Computed values

Within r²SCAN+rVV10, AlAs(100) grown on GaAs(100), coincidence cell 2 is found to have a shortest distance across of 2.44 Å.

the X2 oxyorthosilicate-structured Y2SiO5(001)/Rh(001) interface was studied in r²SCAN+rVV10 with HSE06 band edges, where its electron barrier equals 3.68 eV.

Within HSE06+SOC, the In0.375Ga0.625As0.125Sb0.875/AlxGa1−xSb (x = 0.1875) heterojunction on GaSb(001) is found to have an electron barrier from the first layer into the second of 0.378 eV, a hole barrier from the first layer into the second of 0.122 eV, a calculated first layer's gap of 0.300 eV and a calculated second layer's gap of 0.800 eV.

Within r²SCAN+rVV10, PdSi(011) grown on TiO2(101) [I41/amd] (remark: this method failed a lab check: work of separation) is found to have a work of separation of 1.29 J/m².